Simulation summary

## Ga2SbP (space group P-4m2)
HSE06, of the electrons alone, at long wavelengths results
Δn: 0.037
refr. index: 3.390

## KBeBr2Cl (space group C2/m)
r2SCAN, of the electrons alone results
Δn: 0.064
refr. index: 1.642

## Pb3Te2I2 (space group R-3m)
r2SCAN, of the electrons alone results
Δn: 0.712
refr. index: 3.339

## PdSeO3 (space group P21/m)
r2SCAN, of the electrons alone results
Δn: 0.403
refr. index: 2.195

## alpha-TiNBr (space group Pmmn)
r2SCAN, of the electrons alone, at long wavelengths results
Δn: 1.018
refr. index: 2.791

## RbSn2Br5 (space group I4/mcm)
r2SCAN, of the electrons alone, at long wavelengths results
Δn: 0.294
refr. index: 2.156

## Al(SCN)S (space group P-1)
r2SCAN, of the electrons alone, at long wavelengths results
Δn: 0.510
refr. index: 2.065

## K2Be2TeS4 (space group C2/m)
r2SCAN, of the electrons alone, at long wavelengths results
Δn: 0.818
refr. index: 2.286

## cinnabar-type HgSe
r2SCAN, of the electrons alone results
Δn: 0.389
refr. index: 3.080
experiment: HgSe (F-43m): refractive index 3.46 (at 589 nm)

## NaPa3O8 (space group Pm-3m)
r2SCAN, of the electrons alone, at long wavelengths results
Δn: 0.000
refr. index: 2.310

## Na2SnF6 (space group I4/m)
r2SCAN, of the electrons alone, at long wavelengths results
Δn: 0.023
refr. index: 1.308

## Ba2Sn (space group Fm-3m)
HSE06, of the electrons alone, at long wavelengths results
Δn: 0.000
refr. index: 3.000

## ScPS4 (space group P4/nbm)
r2SCAN, of the electrons alone, at long wavelengths results
Δn: 0.563
refr. index: 2.514

## NbO2(ClO2) (space group P21)
r2SCAN, of the electrons alone, at long wavelengths results
Δn: 0.566
refr. index: 2.036

## La2SnS4 (space group I-42d)
r2SCAN, of the electrons alone, at long wavelengths results
Δn: 0.073
refr. index: 3.026

## Zn2(NH2)F3 (space group Pnma)
r2SCAN, of the electrons alone, at long wavelengths results
Δn: 0.100
refr. index: 1.548

## TaOCl2 (space group C2/m)
r2SCAN, of the electrons alone results
Δn: 0.538
refr. index: 2.152

## Ba(N3)Cl (space group P21/m)
r2SCAN, of the electrons alone, at long wavelengths results
Δn: 0.333
refr. index: 1.769

## K11Na10Cl21 (space group Imm2)
r2SCAN, of the electrons alone, at long wavelengths results
Δn: 0.002
refr. index: 1.533

## Sb(TeO3)F (space group P21)
r2SCAN, of the electrons alone, at long wavelengths results
Δn: 0.146
refr. index: 2.057

## K3SbS4 (space group I-43m)
r2SCAN, of the electrons alone results
Δn: 0.000
refr. index: 1.951

## PdGe2Se4 (space group P2/m)
r2SCAN, of the electrons alone results
Δn: 0.649
refr. index: 2.982

## Na4Al3Si3O12Cl (space group P-43n)
r2SCAN, of the electrons alone, at long wavelengths results
Δn: 0.000
refr. index: 1.488
experiment: refractive index 1.48 (sodalite, at 589 nm, mean index)

## K3BAs2 (space group C2/c)
r2SCAN, of the electrons alone, at long wavelengths results
Δn: 0.537
refr. index: 2.084